Computed values

When CaRhAl4Si2 in P4/mmm is calculated with GGA-PBEsol, the cell volume per atom is 17.6 Å^3/atom.
When ScCdNi$_{4}$ intermetallic in #216 is calculated with GGA-PBEsol, the cell volume per atom is 13.0 Å^3/atom.
We ran HSE on BaRh$_{2}$Mg$_{3}$ intermetallic in #191 and found that its cell volume per atom is 22.0 Å^3/atom.
We ran CHGNet 0.3.0 (machine-learned potential) on RuIrGa2 in Fm-3m and found that its cell volume per atom is 14.1 Å^3/atom.